| Crystal | System | Theory | Remark | Result |
|---|---|---|---|---|
| 3.12 cat.% Y + 3.12 cat.% Sc co-doped tetragonal Hf₀.₅Zr₀.₅O₂ (P42/nmc) with compensating O vacancies on 1.56% of O sites | relaxed lattice parameters and positions (zero stress), one Hf₁₅Zr₁₅YScO₆₃ SQS, no configurational averaging | HSE | not checked against measurements | computed energy gap (counting any defect levels) 5.73 eV |
| rock-salt MgO with 2 Ca for Mg in 16 formula units | one quasi-random cell, stress-free, space group Fmmm | GGA-PBEsol | not checked against measurements | computed energy gap 4.39 eV |
| polar o-HfO₂ with 6.25% of the cations replaced by Si | (001) film, -1% biaxial strain, Hf₃₀Si₂O₆₄ SQS cell, homogeneous polarization switching via the tetragonal phase | HSE06 on r2SCAN+rVV10 geometries | the tetragonal structure is distorted | computed energy gap (at the transition state) 6.08 eV |
| wurtzite-structure GaN with 33.3% of its cation sites occupied by La | (0001) epitaxial film, biaxial strain of +1%, alloy modelled by one Ga₃₂La₁₆N₄₈ SQS, spatially uniform P reversal passing through hexagonal BN-like layers | HSE06 on r2SCAN+rVV10 geometries | - | computed energy gap (at the transition state) 1.84 eV |
| B-doped zinc-blende GaN (16.7% of cations replaced) | relaxed lattice parameters and positions (zero stress), one Ga₄₀B₈N₄₈ SQS, no configurational averaging | GGA-PBEsol | the same calculation in HSE06 missed its lab check | computed energy gap (counting any defect levels) 2.23 eV |
| polar orthorhombic (Pca21) HfO2 with Ce on 6.25% of the cation sites, with the dopants filling adjacent cation planes in turn, normal to the polar phase's b axis | stress-free, Hf30Ce2O64 cell, lowest unconstrained path found for polarization reversal in 32 formula units | HSE06 on r2SCAN+rVV10 geometries | - | computed energy gap (at the transition state) 4.07 eV |
| polar orthorhombic (Pca21) ZrO2 with Al on 6.25% of the cation sites and compensating vacancies on 1.56% of the O sites | stress-free, one quasi-random Zr30Al2O63 cell | HSE | not checked against measurements | computed energy gap (counting any defect levels) 5.20 eV |
| anatase TiO2 with 2 Al for Ti and 1 O vacancy in 8 formula units | lowest arrangement found, (001) film at -2% biaxial strain, space group P1 | HSE06 on r2SCAN+rVV10 geometries | not checked against measurements; the anatase cell is partly reconstructed; functionals give different forms of the anatase cell | computed energy gap 4.31 eV |